With binary-encounter-Bethe (BEB) theory on Hartree-Fock orbitals with an ωB97M-V threshold, we obtain for gaseous MoO2Cl2(NHMe2) (name: dichloro(dimethylamine)dioxomolybdenum) (remark: not checked against measurements; Hartree-Fock's electronic state may differ from DFT's) a maximum total ionisation cross section by electron impact of 19.3 Å² and an electron energy at the peak of the ionisation cross section of 82 eV.
With optB88-vdW//rev-vdW-DF2, we obtain for the splitting of surface-bound cyclo[C(CC)CHCHC(CO)CHCH] into the adsorbed fragments cyclo[C(CC)CHCHCCHCH] and CO on ruthenium (10-11) (remark: the same calculation in rev-vdW-DF2 missed its lab check) an intrinsic activation energy of the surface step, from the adsorbed reactant of 0.88 eV.
With ωB97X-D3(BJ), we obtain for gaseous RhFCl2⁻ (quartet, anion of: dichlorofluororhodium) (remark: a ground state's spin is unsure) a Rh–F distance of 1.990 Å, a r(Rh-Cl) (center to ligand) of 2.352 Å, a ∠Cl–Rh–Cl of 121 deg, a smallest angle subtended at rhodium by its chlorine and fluorine neighbours of 119 deg and a largest ∠Cl–Rh–F of 120 deg.
Calculations on gaseous BHF (name: fluorohydridoboron) with binary-encounter-Bethe (BEB) theory on Hartree-Fock orbitals with an ωB97M-V threshold (remark: not checked against measurements) yield a total electron impact ionisation cross-section at 70 eV of 3.12 Å², a total electron impact ionisation cross-section at 100 eV of 3.15 Å², a total electron impact ionisation cross-section at 200 eV of 2.66 Å², a total electron impact ionisation cross-section at 500 eV of 1.66 Å² and a total electron impact ionisation cross-section at 1000 eV of 1.04 Å².
With DFT (PBEsol), we obtain for the band of the O-H stretch of OH bonded to Hf (the lower in wavenumber of 2 such; one mode per cell) at the reacting site after the step Hf-O-H* + SiH3(NiPr2) → Hf-O-SiH3* + HNiPr2 (earlier: HfCl4 binds at O-H and loses Cl as HCl, then H2O replaces the grafted group's Cl with OH, releasing HCl (three times)) on α-cristobalite SiO2(101) with 4.9 single silanols per nm² (1.6 nm² cell) (remark: the product may have lower forms) an avg. bond length (stretching bonds) of 0.972 Å.
Calculations on the reaction O-H* + HfCl4 → O-HfCl3* + HCl at a full inhibitor layer of butanethiol (bound by BuSH + OH* → C4H9S* + H2O; 3.0 per nm²) on hydroxylated ZrO2(-111) in the monoclinic phase, with 4.5 bridging OH/nm² (surface cell area 1.33 nm²) with HSE06-D3(BJ)//r²SCAN+rVV10 (remark: not checked against measurements) yield an overall reaction energy, separated reactants to separated products of -1.40 eV.
Calculations on the gas-phase dissociative ionization e⁻ + BMe2(NCO) → BMe2⁺ + NCO + 2 e⁻ with r²SCAN-D4//ωB97X-D3(BJ) (remark: not checked against measurements) yield a thermodynamic threshold energy at 0 K of 11.74 eV.
Calculations on an O atom (of a hydroxyl; neighbours In at 2.18 Å (which has 6 O), In at 2.23 Å (6 O); H at 0.992 Å; 0.99 Å from the defect) at interstitial H (charge -1; as a hydroxyl; nearest metals Zn at 2.6 Å, In at 2.6 Å, In at 2.7 Å, Ga at 3.0 Å and In at 3.4 Å) in a-InGaZnO4 obtained at a quenching rate of 270 K ps⁻¹ with LAK ΔSCF on r²SCAN geometries (remark: a learned potential made the glass; metals trap two of the electrons, and in HSE06 such forms are almost never as stable as charge +1; without the cell's charged background, about 0.2 eV higher per unit of positive charge) yield a ΔBE(O 1s) relative to the O mean in the defect-free film of 0.38 eV.
Calculations on the gas-phase reaction cyclo[C(CH(CH3)2)CH2CH2C(CH3)CHCH] → cyclo[C(C(CH2)(CH3))CH2CH2C(CH3)CHCH] + H2 with optB88-vdW//PBE0-D3(BJ) (remark: not checked against measurements) yield a ΔH_rxn at 298 K of 85.8 kJ mol⁻¹.
With r²SCAN-D4//ωB97X-D3(BJ), we obtain for the gas-phase dissociative ionization e⁻ + ZnHEt → ZnEt + H⁺ + 2 e⁻ (remark: not checked against measurements) a thermodynamic threshold energy at 0 K of 16.83 eV.
With rev-vdW-DF2//r²SCAN+rVV10, we obtain for a neutral N atom on Si's site in H-covered Si(001)-2×1 (2.36 nm² cell) (remark: r2SCAN+rVV10 missed its lab check; includes a rearrangement of the surface; the dopant has lost some of that site's bonds) a segregation energy from the ninth atomic layer to the second atomic layer (negative if favourable) of -0.78 eV.
With a collision-limit estimate on PBE0-D3(BJ), we obtain for the gas-phase reaction MoCl5(SH) → MoCl5 + SH (remark: not checked against measurements) an upper bound on log10(k∞/s⁻¹) at 200 °C of 9.3, an upper bound on log10(k∞/s⁻¹) at 300 °C of 10.7 and an upper bound on log10(k∞/s⁻¹) at 400 °C of 11.8.
Calculations on a single gas-phase pair of neutral F and Sb atoms (lowest electronic state found, relative to the separated-atom limit) with scalar-relativistic ωB97M-V (remark: not checked against measurements) yield an energy relative to the separated atoms at R = 1.8 Å of -4.012 eV.
Calculations on *MoO2F2 + *Al → *MoO2F + *AlF on Mo(110) with rev-vdW-DF2 (remark: this method missed its lab check) yield an E_act vs. separately adsorbed reactants of 0.12 eV.
Calculations on gaseous In(O)H (name: hydridooxoindium) with binary-encounter-Bethe (BEB) theory on Hartree-Fock orbitals with an ωB97M-V threshold (remark: not checked against measurements) yield a rate coefficient for ionization by electron impact (Maxwell–Boltzmann distribution, k_BT_e = 2 eV) of 3.4e-16 m³/s, a rate coefficient for ionization by electron impact (Maxwell–Boltzmann distribution, k_BT_e = 3 eV) of 2.2e-15 m³/s, a rate coefficient for ionization by electron impact (Maxwell–Boltzmann distribution, k_BT_e = 5 eV) of 1.2e-14 m³/s and a rate coefficient for ionization by electron impact (Maxwell–Boltzmann distribution, k_BT_e = 10 eV) of 5.2e-14 m³/s.
With RPBE, we obtain for the asymmetric 48.2° grain boundary (5 -7 1)/(-1 -1 1) (Σ15) in L12 Ni3Si (remark: not checked against measurements) an interfacial energy of the grain boundary of 1.09 J/m^2.
With transition-state theory on rev-vdW-DF2//r²SCAN+rVV10, we obtain for the etch step (*Si)2(*SiH)Ge(OH) + H2O(g) → (*Si)2Ge(OH)2 + *SiH2 (H2O breaking the Ge-Si dimer bond) on Si0.5Ge0.5(100)(2×1) with two H per dimer (one on each atom) (at the Ge atom initially bonded to one O (1.81 Å) and three Si (2.40, 2.42, 2.46 Å), 2.46 Å bond cleaved, 1.22 nm² surface cell) (remark: r2SCAN+rVV10 missed its lab check on barriers; one random arrangement of the alloy) a log10 of the elementary-step rate per free surface site in s⁻¹ from the gas at p = 1 Torr and T = 25 °C of -13.5, a log10 of the elementary-step rate per free surface site in s⁻¹ from the gas at p = 1 Torr and T = 250 °C of -6.7, a log10 of the elementary-step rate per free surface site in s⁻¹ from the gas at p = 1 Torr and T = 600 °C of -3.0, a log10 of the rate constant in s⁻¹ for reaction from the adsorbed state at 25 °C of -10.9, a log10 of the rate constant in s⁻¹ for reaction from the adsorbed state at 250 °C of -1.2 and a log10 of the rate constant in s⁻¹ for reaction from the adsorbed state at 600 °C of 3.9.
Calculations on an O atom (bonded to 1 Ga and 3 Zn; 3.82 Å from the defect) at interstitial H (charge +1; as a hydroxyl; nearest metals Zn at 2.3 Å, Zn at 2.4 Å, Zn at 2.5 Å, Zn at 2.7 Å and Zn at 3.0 Å) in amorphous Ga-Zn mixed oxide with a molar Ga-to-Zn ratio of 1:5 with r2SCAN meta-GGA (remark: not checked against measurements; a learned potential made the glass; without the cell's charged background, about 0.2 eV higher per unit of positive charge; with the core hole its sign may differ) yield an O 1s binding energy shift without final-state effects, relative to the O average in the defect-free film of 0.53 eV and a defect-induced initial-state shift in the O 1s binding energy of the same atom of 0.15 eV.
Calculations on In on Hf's site next to a vacancy of O in monoclinic HfO2 (P21/c) (charge +2, spin 1/2, on the O site with 3 Hf at a mean 2.08 Å, about C1 symmetry, nucleus: Hf with 7 O at 2.06 to 2.24 Å, 3.38 Å from the atom with the most spin) with DD-PBE0 on HSE06 geometries yield a site spin magnetisation (Voronoi-cell integration) of -0.003 electrons.
Calculations on fcc Cu(110) with a flat, clean surface (primitive surface cell) with r²SCAN + Boltzmann transport (remark: this method missed its lab check) yield a surface diffuseness 1 − p (0 = fully specular) of 0.109, a (ρ_film − ρ0)·t/2 for a thick film with two identical surfaces, averaged over current directions of 1.43 μΩ cm nm, a (ρ_film − ρ0)·t/2 for a thick film with two identical surfaces, j ∥ [1-10] of 0.41 μΩ cm nm, a (ρ_film − ρ0)·t/2 for a thick film with two identical surfaces, j ∥ [001] of 2.44 μΩ cm nm, a pre-relaxation diffuseness 1 - p of electron scattering (0 if perfectly specular) of 0.113 and an excess resistivity × film thickness per surface, thick-film limit, assuming completely diffuse surface scattering of 13.15 μΩ cm nm.
With transition-state theory on HSE06-D3(BJ)//r²SCAN+rVV10, we obtain for the reaction [C4H9S]* + Ru(EtCp)2 → EtCp* + [C4H9S]Ru(EtCp) (Ru(EtCp)2 = bis(ethylcyclopentadienyl)ruthenium) at a full inhibitor layer of butanethiol (bound by BuSH + OH* → C4H9S* + H2O; 2.7 per nm²) on amorphous TiO2 with 4.1 OH per 100 Å² of surface (surface cell area 1.46 nm², p = 10 Pa) (remark: not checked against measurements; from a constrained structure, not a true saddle; one patch of a glass that a learned potential made; the constraint may raise the top; the products lie above the transition state; the separated products may be too high; with estimated vibrations) a log10 of the net rate per site in s⁻¹ at 150 °C, for this reaction in the absence of competing ones of -17.5, a log10 of the net rate per site in s⁻¹ at 250 °C, for this reaction in the absence of competing ones of -14.3 and a log10 of the net rate per site in s⁻¹ at 350 °C, for this reaction in the absence of competing ones of -12.3.
Calculations on the reaction [C6H6N]* + Hf(NMe2)4 → NMe2* + [C6H6N]Hf(NMe2)3 (Hf(NMe2)4 = tetrakis(dimethylamido)hafnium) at a full inhibitor layer of aniline (bound by aniline → C6H6N* + ½ H2; 4.3 per nm²), less one molecule per cell, on clean NiAl (110) facet (surface cell area 0.92 nm²) with rev-vdW-DF2//r²SCAN+rVV10 (remark: not checked against measurements) yield an energy change of reaction from isolated reactants to adsorbed products of 1.11 eV and an overall reaction energy, separated reactants to separated products of 0.20 eV.
With r²SCAN+rVV10, we obtain for the etch step (*N)2(*NH)Si(SH) + HF(g) → (*N)2(*NH)SiF + H2S(g) (HF replacing SH) on β-phase Si3N4 (0001) surface functionalized with NH2 at 6.0 groups/nm² and NH at 6.0 groups/nm² (cell area 1.50 nm²) (remark: this method missed its lab check on barriers) an activation energy from the adsorbed state of 1.82 eV, a saddle-point energy relative to the separated-reactant asymptote of 1.31 eV and an Ea,rev (from adsorbed products) of 2.54 eV.
With DD-PBE0 on HSE06 geometries, we obtain for Co on Ga's site in beta-Ga2O3 (C2/m) (charge +1, spin 1/2, on the Ga site with 6 O at a mean 2.00 Å, about Cs symmetry, nucleus: Ga with 4 O at 1.83 to 1.91 Å, 3.4 Å from the atom with the most spin, mean of 2 alike) a ⁶⁹Ga nuclear quadrupole coupling eQV_zz/h of 21.6 MHz and a site spin magnetisation (Voronoi-cell integration) of 0.001 electrons.